freestanding Hf0.5Zr0.5O2 membrane with (001) faces and 6 cation layers, derived from the polar oIII polymorph (Pca2_1), P ∥ c, Hf/Zr layer-ordered, 1×2 supercell, passivated by 2 OH⁻ on the +P face and 2 H⁺ on the −P face, 2 Nd_Hf + 1 V_O per 53 Å², dopants in the top cation layer of the +P face; LDA on r²SCAN+rVV10 geometries (remark: not checked against measurements; includes a lasting rearrangement of the host); Nd solution energy with hexagonal Nd2O3 as source and monoclinic HfO2 as sink: -0.617 eV per Nd